dissociative electron attachment to gas-phase Si(NiPr₂) giving NiPr₂⁻ and Si
functional: ωB97M-V//ωB97X-D3(BJ)
remark: not checked against measurements
thermochemical threshold energy at 0 K: 3.14 eV

Si32C16O48H32 model of organosilicate glass (SiCOH) in which one bridge in four is CH2, one Xe atom, in the ring of 8 Si, 2 C and 6 O forming one cell's limiting constriction, whose centre lies 1.61 Å from the nearest atom of the undistorted network, shortest contact 2.93 Å for Xe···O
functional: transition-state theory on r2SCAN+rVV10
remark: not checked against measurements; the glass is a bond-switching model; may hold only below about 10^4 Pa; uncertain by an order of magnitude or more; a real film may be far more permeable
log10 of the permeability in mol/(m s Pa) (that cell's, dilute gas, 25 °C): -38.3

uncovered Cu(111) surface, reaction SiH2Cl* → SiH2* + Cl* (further dissociation; following SiH2Cl2 → SiH2Cl* + Cl*; the grafted Si is bonded to three Cu of the surface), 0.88 nm² surface cell
functional: r2SCAN+rVV10
zero-point correction to the activation barrier: -0.03 eV
zero-point correction to the reaction energy: -0.03 eV

breakdown of CHCHO already adsorbed on rhodium (111) into HCO* and CH*
functional: r2SCAN+rVV10//rev-vdW-DF2
remark: not checked against measurements; the slab's lower magnetic state isn't used
reaction energy (each species adsorbed separately): -0.43 eV

gaseous Al(iPr-amd)(C2H5)2, 10 Pa in 100 Pa of N2, iPr-amd: N,N'-diisopropylacetamidinate
functional: unimolecular rate theory on r2SCAN-D4//PBE0-D3(BJ)
remark: the same calculation in ωB97M-V missed its lab check on main-group rates
log10 of the total one-step unimolecular decomposition rate in s⁻¹ (100 °C): -15.5
log10 of the total one-step unimolecular decomposition rate in s⁻¹ (200 °C): -9.5
log10 of the total one-step unimolecular decomposition rate in s⁻¹ (300 °C): -5.4
log10 of the total one-step unimolecular decomposition rate in s⁻¹ (400 °C): -2.0
temperature at which the total one-step unimolecular decomposition rate reaches 0.01 s⁻¹: 400 °C

amorphous mixed oxide of indium, gallium and zinc in the atomic proportions 3:1:2, O atom (of those within 4 Å) whose 1s level changes most at an O vacancy (charge 0)
functional: LAK ΔSCF on r2SCAN geometries
remark: not checked against measurements; a learned potential made the glass; some sites may ionize in a larger cell; some sites include a lasting rearrangement of the glass
core-level O 1s binding-energy shift (relative to its element's mean in the defect-free film, mean over 18 sites): -0.05 eV
core-level O 1s binding-energy shift (relative to its element's mean in the defect-free film, lowest of 18 sites): -0.56 eV
core-level O 1s binding-energy shift (relative to its element's mean in the defect-free film, highest of 18 sites): 0.58 eV
scatter (1σ) of the core-level O 1s binding-energy shift (over 18 sites): 0.35 eV
core-level O 1s binding-energy shift (relative to its element's mean in the defect-free film, mean over the 3 sites where it's bonded to 3 In and 1 Zn): -0.33 eV
core-level O 1s binding-energy shift (relative to its element's mean in the defect-free film, mean over the 3 sites where it's bonded to 1 In, 1 Ga and 2 Zn): 0.08 eV

monoclinic HfO₂ [#14], Mg_Hf, total magnetic moment 1 μB for q = +1 and 0 μB for q = 0
functional: HISS
remark: the same atoms are lower as another defect; such values missed their lab check
effective phonon energy (charge +1, along the +1/0 configuration coordinate): 34 meV
relaxation energy (charge 0, from the geometry of charge +1): 1.67 eV
Huang Rhys factor (charge 0, from the geometry of charge +1): 40
effective phonon energy (charge 0, along the +1/0 configuration coordinate): 38 meV
emission width at 0 K (electron capture at charge +1): 0.63 eV

tetragonal GeO₂, Co_Ge, most stable configuration of each charge state
functional: HSE06
remark: not checked against measurements
lowest principal value of the elastic dipole (positive if it expands the crystal) (charge -1, Fermi level at the valence band top): -1.8 eV
middle principal value of the elastic dipole (positive if it expands the crystal) (charge -1, Fermi level at the valence band top): 0.1 eV
highest principal value of the elastic dipole (positive if it expands the crystal) (charge -1, Fermi level at the valence band top): 1.0 eV